Computed values

| Formula | Space group | Method | Remark | Mixing enthalpy with respect to F-43m NiZnAs and F-43m PdZnAs [meV/atom] |
|---|---|---|---|---|
| Ni3PdZn4As4 | P-43m | LAK | doubtful: it includes the strain energy of another functional's geometry | -3.245 |